Simulation summary

At the PBEsol level, La2AlIn3Te6 (Cm) (remark: doubtful: the cell and its end members may not have kept one structure) shows a ΔH_mix relative to LaInTe2 (R3m) and AlInTe2 (R3m) of 46.64 meV/atom.